| crystal | system | functional | remark | E_TS − E_IS, with the adsorbed reactant as initial state [eV] | E_a,rev (from separately adsorbed products) [eV] |
|---|---|---|---|---|---|
| reaction N2H4* → 2 NH2* on Ir(211) precovered with 1.6 hfac per nm² | 1.82 nm² cell, hfac: hexafluoroacetylacetonate | r2SCAN+rVV10//rev-vdW-DF2 | the same calculation in rev-vdW-DF2 missed its lab check on clean surfaces' barriers | 0.37 | 2.36 |